DFT results

Fe5Ni6Zn (Immm) | r2SCAN | electrons per atom (filled shells, Fe 3d) 6.7 | band centre from the Fermi level (filled shells, Fe 3d) -3.18 eV | electrons per atom (filled shells, Ni 3d) 8.8 | band centre from the Fermi level (filled shells, Ni 3d) -2.36 eV | electrons per atom (filled shells, Zn 3d) 9.9 | band centre from the Fermi level (filled shells, Zn 3d) -7.59 eV
La7Mg3Rh2 (#8) | r2SCAN | electrons per atom (filled shells, La 5d) 2.4 | band centre from the Fermi level (filled shells, La 5d) -1.39 eV | electrons per atom (filled shells, La 4f) 0.1 | band centre from the Fermi level (filled shells, La 4f) -1.45 eV | electrons per atom (filled shells, Rh 4d) 8.3 | band centre from the Fermi level (filled shells, Rh 4d) -2.68 eV
PbTbCuSe3 (#62) | r2SCAN | electrons per atom (filled shells, Pb 6s) 2.0 | band centre from the valence band top (filled shells, Pb 6s) -7.79 eV | electrons per atom (filled shells, Pb 6p) 1.5 | electrons per atom (filled shells, Tb 5d) 1.9 | electrons per atom (filled shells, Cu 3d) 9.7 | band centre from the valence band top (filled shells, Cu 3d) -1.88 eV
Cs2CeF6 (P-3m1) | r2SCAN | electrons per atom (filled shells, F 2p) 5.5 | band centre from the valence band top (filled shells, F 2p) -0.83 eV
MgIr4Ga3 (#123) | r2SCAN | electrons per atom (filled shells, Ir 5d) 8.2 | band centre from the Fermi level (filled shells, Ir 5d) -3.15 eV | electrons per atom (filled shells, Ga 4s) 1.0 | band centre from the Fermi level (filled shells, Ga 4s) -8.31 eV | electrons per atom (filled shells, Ga 4p) 2.3 | band centre from the Fermi level (filled shells, Ga 4p) -4.94 eV
LiTi3S6 (#164) | r2SCAN+rVV10 | electrons per atom (filled shells, Ti 3d) 2.7 | band centre from the Fermi level (filled shells, Ti 3d) -3.63 eV | electrons per atom (filled shells, S 3p) 4.6 | band centre from the Fermi level (filled shells, S 3p) -3.69 eV
CaYAgTeSe2 (Cmcm) | r2SCAN+rVV10 | electrons per atom (filled shells, Ag 4d) 9.8 | band centre from the valence band top (filled shells, Ag 4d) -4.67 eV | electrons per atom (filled shells, Y 4d) 1.9 | electrons per atom (filled shells, Te 5s) 1.8 | band centre from the valence band top (filled shells, Te 5s) -11.14 eV | electrons per atom (filled shells, Te 5p) 4.9
SnSbAs (#44) | r2SCAN+rVV10 | electrons per atom (filled shells, Sn 5s) 1.6 | band centre from the Fermi level (filled shells, Sn 5s) -7.00 eV | electrons per atom (filled shells, Sn 5p) 2.2 | electrons per atom (filled shells, Sb 5s) 1.7 | band centre from the Fermi level (filled shells, Sb 5s) -9.27 eV | electrons per atom (filled shells, Sb 5p) 3.1